At the DFT (r2SCAN) level, BaSr₂S₃ (C2/c) shows an atomic volume of 29.5 Å^3/atom.
At the hybrid DFT (HSE06) level, substitutional germanium on the aluminum site (Ge(Al)) in Pt₇Al (Fm-3m) (substituted fraction x = 1/4) shows a near-Fermi-level density of states (DOS, window half-width ≈ 0.4 eV) of 0.753 states/eV per atom.